PBEsol run on Sc4OSe3 (Cmmm, #65) (remark: doubtful) finished: bulk resistivity at room temperature = 101 μΩ·cm
r2SCAN run on VTaP2 (P-3m1, #164) finished: bulk resistivity at room temperature = 32 μΩ·cm
r2SCAN run on Ta3Ru (Immm, #71) finished: bulk resistivity at room temperature = 11 μΩ·cm
r2SCAN run on TaTi2C3 (P4/nmm, #129) finished: bulk resistivity at room temperature = 24 μΩ·cm